First-principles data

Formula & Symmetry & Case & Functional & Remark & Fermi contact hyperfine constant for ¹⁹F [MHz] & b(¹⁹F) in A∥ = a + 2b [MHz] \\
\hline
4H-SiC & P63mc & V_Si–F_C center, 4H polytype, charge +1, spin 1, on the hexagonal site of Si and the quasi-cubic site of C, about Cs symmetry, nucleus: F with 2 Si at 1.88 Å, part of the defect, 3.27 Å from the atom with the most spin & HSE06 & rough, as it's sensitive to the k-mesh; in a test radical the isotropic part was over 25% off the all-electron value & -18.5 & -0.99 \\
monoclinic HfO2 & - & H_i–F_i center, charge -1, spin 1/2, about C1 symmetry, nucleus: F with 3 Hf at 2.10 to 2.49 Å and 2 O at 2.25 Å, part of the defect, 3.45 Å from the atom with the most spin & r²SCAN on HSE06 geometries & this charge is never the stable one; in a test radical the isotropic part was over 25% off the all-electron value & 3.56 & 2.63 \\
α-quartz SiO2 & - & F_O–F_O center, charge -1, spin 1/2, about C1 symmetry, nucleus: F with 1 Si at 1.58 Å, part of the defect, 3.09 Å from the atom with the most spin & r²SCAN on HSE06 geometries & this charge is never the stable one; in a test radical the isotropic part was over 25% off the all-electron value & -0.73 & 0.93 \\